DFT results

Ni2ThB2C [I4/mmm]
functional: r²SCAN
crystallographic density Dx: 9.26 g cm⁻³
atomization energy per atom: 6.39 eV/atom
total density of states (TDOS) at EF: 0.54 per eV per atom

Ir2ZrSi2 [P4/nmm]
functional: r²SCAN
net spin moment: 0.00 μB/atom